{"formula": "Zr6TiBi2", "sg": "P-62m", "case": "(10-10) slab, Zr-terminated, with Bi beneath", "xc": "r2SCAN", "electron work function [eV]": 3.59}
{"formula": "SrZn2As2", "sg": "P-3m1", "case": "Sr monovacancy, at the chemical potential limit most favorable to the defect", "xc": "r²SCAN with HSE06 band edges", "formation energy in the 0 charge state with the Fermi level at the valence band maximum [eV]": 1.13, "formation energy in the -1 charge state with the Fermi level at the valence band maximum [eV]": 1.15, "formation energy in the -2 charge state with the Fermi level at the valence band maximum [eV]": 1.21}
{"formula": "Sr3GaN3", "sg": "P6_3/m", "case": "Sr monovacancy", "xc": "r²SCAN with HSE06 band edges", "remark": "further charges may be stable", "zero-phonon line for hole capture in charge state -1 [eV]": 0.88, "E_rel (h⁺ capture at q = -1) [eV]": 0.57}
{"formula": "Ba2GaGeN", "sg": "P21/m", "case": "Ge on Ga's site", "xc": "HSE06", "(0/+1) defect level above the top of the valence band [eV]": 0.38, "(0/+1) defect level below the bottom of the conduction band [eV]": 0.00}
{"formula": "c-Si", "case": "complex formed by a substitutional As dopant and a substitutional As dopant", "xc": "r2SCAN", "(+1/+2) defect level above the top of the valence band [eV]": 0.25, "(0/+1) defect level above the top of the valence band [eV]": 0.62}
{"formula": "Ba(N3)2", "sg": "P2_1/m", "case": "(001) slab, N-terminated, with N, N and Ba beneath, from the bulk band edges", "xc": "r2SCAN", "conduction band minimum below the vacuum level [eV]": 1.92}
{"formula": "Al", "sg": "Fm-3m", "case": "(110) surface, ending in half a plane of Al over Al", "xc": "r2SCAN", "displacement of surface aluminum atoms away from the middle of the slab [Å]": -0.12}
{"formula": "filled skutterudite LaRu4Sb12", "case": "(110) slab, Sb-terminated, with 2 Sb beneath and, on the other side, terminated by 2 Sb, with Ru2Sb2 beneath", "xc": "r2SCAN", "mean surface energy γ [J m⁻²]": 1.05, "average of the principal surface stresses (mean of both faces, tension positive) [N/m]": 0.2}